First-principles data

| compound | symmetry | system | functional | result |
|---|---|---|---|---|
| Hg2ScIn3Sn2S12 | C2/m, monoclinic | - | HSE06 | theoretical least direct gap 1.65 eV |
| ZrNbGa4 (001) surface | C2/m, monoclinic | sites: 2 | RPA, on RPBE's structures | adsorption energy of CO in the RPA -1.39 eV |
| K3TlPt2Te4 | C2, monoclinic | - | r²SCAN+rVV10 | volume 31.4 Å³/atom |
| Ba2SrB3O3N3 | Cc, monoclinic | - | HSE06 | volume 14.7 Å³/atom |
| Li2ZnGaAlS5 | C222, orthorhombic | - | HSE06 | theoretical least direct gap 4.06 eV |
| CuPt2O3 (11-2) surface | P2/m, monoclinic | slab: large | r²SCAN | adsorption energy of H2O by r2SCAN -1.22 eV; adsorption energy of NH3 by r2SCAN -2.02 eV; adsorption energy of H2O less that of NH3 by r2SCAN 0.81 eV |
| Sb2(TeO6)(SO4)2 | R-3 | - | r²SCAN | theoretical least direct gap 2.82 eV; theoretical band gap with spin-orbit coupling 2.75 eV |
| Ti4Os2O (111) surface | Fd-3m, cubic | - | r²SCAN | surface energy 2.33 J/m2 |